Calculated properties

compound & space group & system & functional & result \\
\hline
InGa$_{3}$P$_{2}$Sb$_{2}$ & Cmm2, No. 35 & - & r2SCAN & computed band gap 0.19 eV \\
LaYScGaC & Pmmm, No. 47 & +1.6% biaxial strain in the (001) plane & PET-OMat-S (machine-learned potential) & energy relative to the unstrained cell 5.540 meV/atom; mean in-plane stress, positive in tension 2.385 GPa \\
Hf2PdNi3Al2 & P3m1 & -0.5% uniaxial strain along [11-20] & PBEsol & density of states within about 0.2 eV of the Fermi level 0.598 states/eV per atom; energy relative to the unstrained cell 0.244 meV/atom; uniaxial stress, positive in tension -0.929 GPa \\
Ta$_{8}$Re & I4/mmm, No. 139 & - & RPA@r²SCAN & formation energy -0.10 eV per atom \\